Relaxed structures from a DFT study of interstitial H at the Si core of the 90° Shockley partial in SiC (F-43m)

They can include metastable forms and reference structures, such as a clean host or a free molecule. Learned potentials proposed many of the starting structures, and made any amorphous part.

The defect in the dipole's cell (C288HSi288, charge +1), relaxed in r2SCAN:
577
Lattice="15.0888 -15.1411 0.0158 16.9147 15.1411 -0.0209 0 0 12.3218" pbc="T T T"
C 12.053 -10.412 0.01
Si 13.836 -9.779 0.01
C 8.439 -7.881 0.018
C 13.823 -7.88 0.007
Si 15.61 -7.256 0.007
C 15.648 -5.361 0.006
C 20.929 -5.384 0.006
Si 22.702 -4.788 0.023
Si 6.568 -4.71 0.004
Si 12.094 -4.726 0.011
Si 17.44 -4.735 0.003
C 22.756 -2.903 0.024
C 27.843 -2.917 0.007
C 17.551 -2.844 -0.001
Si 2.856 -2.196 0.008
C 2.608 -0.308 0.03
C 14.322 -0.3 0
Si 0.803 0.322 0.003
Si 6.035 0.365 0.013
C 16.289 2.218 -0.003
C 27.268 2.159 0.005
Si 18.091 2.847 -0.006
Si 29.043 2.83 -0.007
Si 12.831 2.909 -0.004
C 18.155 4.735 0
C 23.549 4.682 0.029
C 12.868 4.768 0.005
Si 25.351 5.329 0.004
Si 14.631 5.382 0.002
Si 19.95 5.353 0.005
C 9.339 7.239 -0.003
C 19.959 7.25 0.002
C 14.633 7.256 0.006
Si 11.102 7.851 0.019
Si 16.397 7.889 -0.001
Si 21.744 7.88 0.006
C 11.08 9.713 0.047
C 16.356 9.774 -0.004
C 21.709 9.781 -0.006
Si 12.824 10.355 0.005
Si 18.118 10.408 -0.008
C 18.018 12.297 -0.016
Si 14.466 12.908 -0.018
Si 10.926 0.511 0.125
Si 23.548 2.755 0.065
Si 24.525 -2.325 0.17
C 25.058 -0.501 0.606
H 10.078 -2.372 1.206
Si 8.815 0.492 1.16
C 26.591 -0.493 1.316
C 9.086 -2.835 1.427
C 13.051 -12.934 1.546
C 14.737 -10.404 1.549
C 20.03 -10.369 1.53
Si 16.505 -9.772 1.548
C 11.13 -7.884 1.548
C 16.492 -7.883 1.546
C 21.776 -7.886 1.538
Si 12.932 -7.259 1.549
Si 18.264 -7.252 1.544
C 18.295 -5.369 1.544
C 7.507 -5.331 1.548
Si 20.072 -4.755 1.546
Si 9.305 -4.726 1.507
Si 14.784 -4.732 1.548
C 20.156 -2.87 1.54
Si 16.729 -2.197 1.541
C 22.177 -0.382 1.49
C 16.953 -0.312 1.527
Si 18.779 0.315 1.499
Si 30.17 0.312 1.511
C 3.257 2.229 1.532
C 13.668 2.246 1.541
C 18.968 2.201 1.529
C 8.452 2.305 1.461
Si 20.801 2.804 1.534
Si 4.979 2.903 1.516
Si 10.2 2.946 1.523
Si 15.446 2.867 1.541
C 15.5 4.745 1.542
C 20.845 4.706 1.543
C 26.244 4.667 1.539
C 10.219 4.791 1.538
Si 6.696 5.399 1.507
Si 11.988 5.382 1.544
Si 17.279 5.373 1.541
C 22.654 7.241 1.549
C 17.287 7.261 1.541
Si 13.745 7.874 1.547
Si 19.065 7.89 1.54
C 13.71 9.749 1.549
C 19.03 9.785 1.536
Si 15.457 10.396 1.536
Si 20.804 10.427 1.535
C 15.364 12.28 1.524
Si 17.1 12.931 1.523
C 16.883 14.822 1.518
Si 14.812 -12.295 1.55
Si 11.131 -9.806 1.552
Si 7.524 -7.252 1.56
Si 23.546 -7.296 1.55
C 23.542 -5.448 1.559
C 12.972 -5.349 1.551
Si 25.291 -4.839 1.625
C 3.802 -2.817 1.556
C 14.904 -2.83 1.551
Si 21.932 -2.273 1.554
Si 26.965 -2.33 1.555
Si 5.573 -2.146 1.565
Si 11.821 -2.031 1.563
C 5.326 -0.259 1.609
C 11.819 -0.238 1.593
Si 3.469 0.344 1.562
Si 13.572 0.382 1.559
Si 26.27 2.726 1.552
Si 22.65 5.322 1.568
C 11.987 7.242 1.556
C 25.264 -2.996 1.715
C 24.387 2.108 1.657
Si 23.925 0.232 1.87
C 9.107 -0.306 2.877
C 29.275 -0.335 3.011
Si 21.35 0.269 3.02
Si 27.401 0.265 2.963
Si 7.578 2.942 3.011
C 7.58 4.795 3.04
C 15.712 -12.925 3.089
Si 17.461 -12.286 3.092
C 12.05 -10.42 3.089
C 17.394 -10.402 3.087
Si 13.834 -9.783 3.088
Si 19.149 -9.762 3.081
C 8.438 -7.885 3.096
C 13.824 -7.885 3.088
C 19.132 -7.889 3.083
Si 15.61 -7.258 3.087
Si 20.896 -7.276 3.08
Si 10.233 -7.236 3.085
C 15.649 -5.363 3.087
C 20.905 -5.419 3.085
C 10.249 -5.294 3.066
Si 22.672 -4.848 3.092
Si 6.628 -4.651 3.098
Si 12.084 -4.719 3.085
Si 17.44 -4.736 3.085
C 22.679 -3.021 3.09
C 27.846 -2.904 3.102
C 12.22 -2.807 3.135
C 17.548 -2.846 3.084
C 6.606 -2.674 3.1
Si 2.851 -2.198 3.09
Si 14.115 -2.174 3.12
Si 19.34 -2.222 3.079
Si 8.518 -2.11 3.051
C 2.617 -0.307 3.087
C 14.325 -0.294 3.117
C 19.556 -0.334 3.058
Si 0.816 0.324 3.07
Si 10.867 0.349 3.105
Si 16.136 0.336 3.091
C 11.018 2.233 3.057
C 16.296 2.219 3.079
C 21.663 2.157 3.097
C 27.243 2.164 3.065
C 5.823 2.346 3.066
Si 18.098 2.846 3.075
Si 29.031 2.819 3.061
Si 12.795 2.862 3.079
C 12.846 4.737 3.084
C 18.161 4.737 3.079
C 23.546 4.681 3.129
Si 25.351 5.325 3.088
Si 9.341 5.397 3.073
Si 14.62 5.367 3.083
Si 19.957 5.358 3.083
C 9.337 7.249 3.082
C 14.626 7.245 3.085
C 19.971 7.263 3.08
Si 11.105 7.847 3.102
Si 16.392 7.883 3.081
Si 21.762 7.9 3.086
C 11.089 9.698 3.129
C 16.353 9.77 3.077
C 21.746 9.825 3.077
Si 12.824 10.358 3.095
Si 18.115 10.406 3.074
C 18.015 12.295 3.065
Si 14.461 12.917 3.056
Si 6.008 0.496 3.21
Si 23.536 2.756 3.186
Si 24.36 -2.349 3.267
C 23.849 -0.514 3.731
Si 8.109 0.501 4.24
C 22.311 -0.503 4.406
C 26.734 -0.38 4.548
C 8.442 2.31 4.543
C 13.036 -12.937 4.622
Si 14.806 -12.3 4.628
C 14.733 -10.408 4.629
C 20.029 -10.366 4.629
Si 11.148 -9.782 4.63
Si 16.503 -9.775 4.628
C 11.138 -7.87 4.624
C 16.488 -7.887 4.627
C 21.778 -7.884 4.62
Si 12.935 -7.251 4.627
Si 18.26 -7.257 4.623
Si 23.547 -7.286 4.637
Si 7.539 -7.235 4.638
C 18.29 -5.376 4.626
C 23.544 -5.432 4.645
C 7.542 -5.302 4.632
C 12.97 -5.349 4.624
Si 20.065 -4.769 4.624
Si 9.356 -4.667 4.625
Si 14.782 -4.735 4.629
C 20.142 -2.894 4.623
C 3.791 -2.833 4.626
C 14.914 -2.843 4.645
C 9.397 -2.737 4.611
Si 21.914 -2.33 4.613
Si 26.959 -2.273 4.632
Si 16.727 -2.201 4.631
Si 5.55 -2.147 4.635
C 16.954 -0.316 4.626
Si 3.412 0.336 4.645
Si 18.758 0.318 4.606
Si 30.149 0.31 4.57
C 3.252 2.229 4.621
C 13.641 2.225 4.621
C 18.956 2.206 4.618
Si 20.782 2.82 4.622
Si 26.34 2.806 4.638
Si 4.977 2.907 4.618
Si 10.195 2.901 4.597
Si 15.43 2.852 4.619
C 15.493 4.736 4.622
C 20.841 4.72 4.628
C 26.279 4.712 4.623
C 10.216 4.763 4.607
Si 22.647 5.34 4.65
Si 6.698 5.397 4.592
Si 11.983 5.372 4.627
Si 17.276 5.367 4.62
C 11.985 7.235 4.638
C 17.286 7.256 4.62
C 22.661 7.259 4.63
Si 13.745 7.868 4.627
Si 19.065 7.886 4.621
C 13.712 9.741 4.628
C 19.028 9.779 4.614
Si 15.457 10.397 4.616
Si 20.802 10.42 4.616
C 15.363 12.286 4.602
Si 17.101 12.932 4.602
C 16.884 14.825 4.583
Si 25.3 -4.828 4.684
C 25.278 -2.976 4.74
Si 11.291 -2.14 4.665
C 5.159 -0.283 4.679
C 11.585 -0.267 4.697
Si 13.45 0.349 4.654
C 24.559 2.142 4.742
Si 24.99 0.258 4.954
C 7.826 -0.287 5.955
Si 21.523 0.26 6.05
Si 8.311 -2.139 6.097
C 19.644 -0.338 6.105
C 29.358 -0.338 6.126
Si 27.566 0.263 6.082
C 21.695 2.158 6.139
C 5.874 2.254 6.142
Si 7.588 2.929 6.098
C 7.579 4.784 6.125
Si 9.343 5.385 6.147
C 18.021 12.299 6.146
Si 14.465 12.908 6.143
C 15.706 -12.925 6.17
Si 17.455 -12.285 6.171
C 12.053 -10.412 6.172
C 17.394 -10.398 6.168
Si 13.835 -9.778 6.171
Si 19.147 -9.745 6.162
C 8.441 -7.88 6.178
C 13.822 -7.88 6.169
C 19.137 -7.871 6.164
Si 15.609 -7.256 6.169
Si 20.908 -7.258 6.161
Si 10.238 -7.241 6.166
C 15.646 -5.363 6.17
C 20.929 -5.384 6.167
C 10.268 -5.326 6.151
Si 22.702 -4.789 6.183
Si 6.592 -4.696 6.173
Si 12.087 -4.715 6.166
Si 17.438 -4.736 6.167
C 22.757 -2.903 6.185
C 27.842 -2.917 6.168
C 6.517 -2.804 6.165
C 12.195 -2.821 6.164
C 17.551 -2.846 6.169
Si 2.862 -2.195 6.173
Si 14.04 -2.192 6.172
Si 19.35 -2.221 6.157
C 2.61 -0.308 6.191
C 14.301 -0.312 6.166
Si 0.805 0.322 6.164
Si 16.104 0.327 6.155
Si 6.047 0.361 6.175
C 16.282 2.213 6.159
C 27.268 2.159 6.167
C 11.074 2.345 6.152
Si 18.086 2.845 6.156
Si 23.547 2.756 6.227
Si 29.042 2.83 6.155
Si 12.826 2.902 6.162
C 18.154 4.734 6.162
C 23.55 4.684 6.19
C 12.867 4.765 6.166
Si 25.351 5.331 6.166
Si 14.63 5.38 6.164
Si 19.951 5.355 6.166
C 9.339 7.238 6.157
C 14.634 7.255 6.167
C 19.964 7.253 6.163
Si 11.102 7.851 6.18
Si 16.397 7.889 6.161
Si 21.752 7.887 6.168
C 11.079 9.713 6.208
C 16.357 9.774 6.157
C 21.725 9.79 6.157
Si 12.824 10.355 6.166
Si 18.119 10.409 6.154
Si 24.526 -2.325 6.331
Si 10.917 0.504 6.303
C 25.058 -0.501 6.767
Si 8.813 0.504 7.323
C 26.591 -0.493 7.477
C 9.408 -2.732 7.61
C 8.45 2.315 7.624
C 13.05 -12.933 7.707
Si 14.812 -12.295 7.711
C 14.737 -10.404 7.71
C 20.03 -10.369 7.69
Si 11.13 -9.803 7.713
Si 16.505 -9.772 7.708
C 11.128 -7.883 7.709
C 16.491 -7.885 7.707
C 21.776 -7.886 7.698
Si 12.928 -7.253 7.711
Si 18.263 -7.253 7.705
Si 23.546 -7.296 7.711
Si 7.541 -7.231 7.72
C 18.295 -5.371 7.706
C 23.542 -5.448 7.72
C 7.545 -5.295 7.709
C 12.964 -5.348 7.712
Si 20.072 -4.756 7.707
Si 9.362 -4.662 7.67
Si 14.773 -4.73 7.71
C 20.158 -2.871 7.702
C 3.816 -2.813 7.715
C 14.882 -2.835 7.712
Si 21.932 -2.274 7.715
Si 26.964 -2.329 7.716
Si 16.706 -2.202 7.702
Si 5.601 -2.144 7.726
Si 11.336 -2.148 7.693
C 22.178 -0.383 7.651
C 16.944 -0.317 7.688
Si 3.474 0.344 7.722
Si 13.506 0.333 7.721
Si 18.772 0.313 7.66
Si 30.17 0.313 7.671
C 3.259 2.229 7.693
C 13.651 2.221 7.702
C 18.965 2.2 7.689
Si 26.27 2.728 7.713
Si 20.8 2.805 7.695
Si 4.98 2.903 7.675
Si 10.2 2.948 7.684
Si 15.43 2.853 7.702
C 15.496 4.737 7.703
C 20.847 4.71 7.704
C 26.244 4.669 7.7
C 10.22 4.793 7.699
Si 22.654 5.329 7.729
Si 6.697 5.399 7.667
Si 11.988 5.382 7.705
Si 17.276 5.37 7.702
C 11.987 7.242 7.717
C 17.288 7.26 7.702
C 22.665 7.254 7.71
Si 13.745 7.874 7.708
Si 19.067 7.891 7.701
C 13.709 9.749 7.709
C 19.035 9.787 7.696
Si 15.456 10.396 7.697
Si 20.813 10.431 7.696
C 15.363 12.281 7.684
Si 17.099 12.931 7.683
C 16.882 14.822 7.678
Si 25.291 -4.839 7.786
C 5.333 -0.258 7.77
C 11.762 -0.299 7.752
C 24.387 2.108 7.818
C 25.264 -2.996 7.875
Si 23.925 0.232 8.031
C 9.095 -0.278 9.054
Si 27.401 0.265 9.124
C 15.712 -12.925 9.249
C 17.394 -10.402 9.247
Si 13.833 -9.782 9.249
Si 19.149 -9.762 9.241
C 13.822 -7.883 9.249
C 19.132 -7.89 9.244
Si 15.609 -7.258 9.247
Si 20.897 -7.277 9.241
Si 10.233 -7.23 9.246
C 15.647 -5.366 9.246
C 20.906 -5.419 9.246
C 10.252 -5.298 9.236
Si 17.437 -4.737 9.244
C 17.547 -2.849 9.238
Si 2.848 -2.198 9.243
Si 19.338 -2.224 9.237
Si 8.595 -2.101 9.18
C 2.616 -0.306 9.245
C 19.556 -0.335 9.216
C 29.275 -0.335 9.171
Si 0.816 0.324 9.229
Si 16.116 0.328 9.245
Si 21.349 0.269 9.179
C 11.017 2.237 9.221
C 16.29 2.213 9.239
C 27.243 2.165 9.226
C 5.821 2.35 9.228
Si 18.093 2.843 9.234
Si 29.031 2.82 9.221
Si 7.577 2.946 9.173
Si 12.792 2.859 9.236
C 12.846 4.736 9.244
C 18.16 4.736 9.239
C 7.58 4.798 9.202
Si 25.352 5.328 9.248
Si 9.342 5.399 9.234
Si 14.618 5.365 9.242
Si 19.957 5.359 9.243
C 9.337 7.25 9.243
C 14.626 7.244 9.246
C 19.974 7.264 9.241
Si 16.392 7.883 9.241
Si 21.767 7.905 9.246
C 16.353 9.769 9.237
C 21.756 9.83 9.236
Si 18.115 10.406 9.233
C 18.012 12.295 9.221
Si 14.46 12.917 9.216
Si 17.461 -12.286 9.252
C 12.05 -10.419 9.25
C 8.44 -7.882 9.258
Si 22.672 -4.848 9.253
Si 12.076 -4.703 9.251
Si 6.643 -4.637 9.253
C 22.68 -3.021 9.251
C 27.845 -2.903 9.263
C 12.162 -2.802 9.268
C 6.636 -2.668 9.252
Si 14.03 -2.185 9.25
C 14.305 -0.305 9.273
Si 10.866 0.352 9.25
C 21.663 2.157 9.257
Si 23.536 2.757 9.346
C 23.547 4.683 9.29
Si 11.106 7.847 9.263
C 11.089 9.698 9.29
Si 12.824 10.358 9.255
Si 24.36 -2.349 9.428
Si 6.006 0.5 9.371
C 23.849 -0.514 9.892
Si 8.099 0.51 10.403
C 22.311 -0.503 10.566
C 26.734 -0.38 10.709
Si 30.149 0.31 10.731
C 8.439 2.316 10.71
C 16.884 14.825 10.743
C 13.036 -12.937 10.783
Si 14.806 -12.3 10.788
C 14.733 -10.408 10.79
C 20.028 -10.365 10.791
Si 11.148 -9.782 10.791
Si 16.503 -9.775 10.788
C 11.138 -7.869 10.785
C 16.489 -7.887 10.788
C 21.778 -7.884 10.782
Si 18.261 -7.257 10.784
Si 23.547 -7.285 10.799
Si 7.538 -7.235 10.798
Si 12.934 -7.249 10.787
C 18.29 -5.376 10.785
C 23.544 -5.431 10.806
C 7.541 -5.3 10.796
C 12.97 -5.346 10.788
Si 20.065 -4.769 10.784
Si 25.3 -4.828 10.845
Si 9.354 -4.662 10.785
Si 14.781 -4.734 10.785
C 20.142 -2.894 10.781
C 3.777 -2.835 10.774
C 14.91 -2.842 10.772
C 9.388 -2.729 10.796
Si 21.914 -2.33 10.772
Si 26.959 -2.273 10.793
Si 16.725 -2.201 10.776
Si 5.529 -2.147 10.771
Si 11.289 -2.136 10.814
C 5.153 -0.282 10.838
C 16.954 -0.316 10.779
Si 3.408 0.337 10.804
Si 18.757 0.318 10.762
Si 13.452 0.35 10.804
C 3.25 2.23 10.782
C 13.642 2.226 10.782
C 18.955 2.206 10.777
Si 20.782 2.82 10.782
Si 26.34 2.806 10.798
Si 4.974 2.909 10.779
Si 10.194 2.903 10.756
Si 15.431 2.852 10.777
C 15.494 4.736 10.782
C 20.841 4.72 10.788
C 26.279 4.712 10.783
C 10.215 4.765 10.77
Si 22.647 5.34 10.81
Si 6.698 5.397 10.754
Si 11.983 5.373 10.786
Si 17.275 5.367 10.78
C 11.985 7.235 10.799
C 17.285 7.255 10.78
C 22.661 7.259 10.792
Si 13.745 7.868 10.787
Si 19.063 7.885 10.78
C 13.712 9.741 10.788
C 19.025 9.778 10.773
Si 15.456 10.396 10.776
Si 20.798 10.419 10.771
C 15.363 12.286 10.762
Si 17.101 12.932 10.761
C 25.278 -2.976 10.901
C 11.586 -0.264 10.857
C 24.559 2.142 10.902
Si 24.991 0.258 11.115
C 7.812 -0.288 12.116
Si 8.187 -2.15 12.2
Si 21.523 0.26 12.209
Si 27.567 0.263 12.243
C 15.706 -12.926 12.331
Si 17.454 -12.285 12.332
C 17.393 -10.397 12.329
Si 19.147 -9.744 12.323
C 19.137 -7.871 12.325
Si 20.907 -7.257 12.323
Si 10.239 -7.244 12.326
C 10.266 -5.318 12.317
C 6.444 -2.818 12.303
C 12.242 -2.818 12.312
Si 14.116 -2.18 12.304
Si 19.352 -2.22 12.313
C 19.644 -0.337 12.263
C 29.359 -0.339 12.287
Si 16.124 0.335 12.309
C 21.695 2.158 12.299
C 5.871 2.256 12.304
C 11.078 2.348 12.314
Si 7.586 2.93 12.261
C 7.578 4.785 12.289
Si 9.343 5.386 12.308
